DFT results

tetragonal Ga<sub>3</sub>ZnAs<sub>4</sub> (#121) by DFT-r2SCAN -> mean net atomic charge of Zn from Bader analysis 0.55 e, mean net atomic charge of Ga from Bader analysis 0.72 e, mean net atomic charge of As from Bader analysis -0.68 e
YAt2Br (C2/m) by r2SCAN+rVV10 -> mean net atomic charge of Y from Bader analysis 1.96 e, mean net atomic charge of At from Bader analysis -0.62 e, mean net atomic charge of Br from Bader analysis -0.72 e
tetragonal MnMoTi<sub>2</sub> (#123) by DFT-r2SCAN -> mean net atomic charge of Ti from Bader analysis 1.04 e, mean net atomic charge of Mo from Bader analysis -1.30 e, mean net atomic charge of Mn from Bader analysis -0.78 e
trigonal SnPaHgI<sub>6</sub> (#163) by r2SCAN+rVV10 -> mean net atomic charge of Hg from Bader analysis -0.02 e, mean net atomic charge of Pa from Bader analysis 2.08 e, mean net atomic charge of Sn from Bader analysis 1.00 e, mean net atomic charge of I from Bader analysis -0.51 e
tetragonal PtIrTaTi (#119) by DFT-r2SCAN -> mean net atomic charge of Ti from Bader analysis 1.41 e, mean net atomic charge of Ta from Bader analysis 1.26 e, mean net atomic charge of Ir from Bader analysis -1.34 e, mean net atomic charge of Pt from Bader analysis -1.33 e
orthorhombic RhMnV<sub>6</sub> (#38) by DFT-r2SCAN -> mean net atomic charge of V from Bader analysis 0.44 e, mean net atomic charge of Mn from Bader analysis -0.80 e, mean net atomic charge of Rh from Bader analysis -1.81 e
trigonal UCaCsBr<sub>6</sub> (#163) by r2SCAN+U -> mean net atomic charge of Cs from Bader analysis 0.89 e, mean net atomic charge of Ca from Bader analysis 1.57 e, mean net atomic charge of U from Bader analysis 2.03 e, mean net atomic charge of Br from Bader analysis -0.75 e
tetragonal Al<sub>2</sub>Ag<sub>6</sub>La (#123) by DFT-r2SCAN -> mean net atomic charge of La from Bader analysis 1.52 e, mean net atomic charge of Ag from Bader analysis -0.47 e, mean net atomic charge of Al from Bader analysis 0.64 e